HSE06 run on InGaAs2 (space group Pmm2), Bi substituting for As (next to 3 Ga and 1 In), 1 in 12 finished: ΔE_sub = 0.99 eV
HSE06 run on Zn2Cd3MgO6 (space group Pm), La incorporated on the Mg sublattice, 1-in-4 replacement finished: ΔE_sub = -1.86 eV
r2SCAN run on TiVMo2N4 (space group P-6m2), F substituting for N (next to 3 Mo and 3 V), 1 in 16 finished: ΔE_sub = 0.03 eV
r²SCAN+D3(BJ)-ATM run on hafnium germanate (space group P4/nbm), Sc incorporated on the Hf sublattice, 1-in-8 replacement (remark: doubtful: it includes the strain energy of another functional's geometry) finished: ΔE_sub = 2.78 eV
PBEsol run on Zr4HfN4 (space group I4/m), Ta incorporated on the Hf sublattice, 1-in-4 replacement finished: ΔE_sub = 0.76 eV
LDA run on Zn7S5Te2 (space group P1), P incorporated on the S sublattice (site 3 of 5), 1-in-10 replacement (remark: doubtful: it includes the strain energy of another functional's geometry) finished: ΔE_sub = 2.03 eV
HSE06 run on SnPd6Te2 (space group Cm), Ti incorporated on the Sn sublattice, 1-in-4 replacement finished: ΔE_sub = -0.38 eV
SevenNet-l3i5 (machine-learned potential) run on niobium monosulfide (space group P-3m1), Zr incorporated on the Nb sublattice, 1-in-18 replacement finished: ΔE_sub = -1.16 eV
r2SCAN run on CuKSe (space group P63/mmc), As incorporated on the Se sublattice, 1-in-8 replacement finished: ΔE_sub = 1.37 eV
GAM run on CdAlSbSe (space group R3m), Sn substituting for Sb, 1 in 16 (remark: doubtful: it includes the strain energy of another functional's geometry) finished: ΔE_sub = 1.39 eV
MACE-MPA-0 (machine-learned potential) run on Ir6Ti2B (space group Fm-3m), vanadium incorporated on the Ti sublattice, 1-in-8 replacement finished: ΔE_sub = 1.55 eV
PET-OMat-S (machine-learned potential) run on GaIr3Sc2 (space group P-3m1), Sn incorporated on the Ga sublattice, 1-in-6 replacement finished: ΔE_sub = 0.54 eV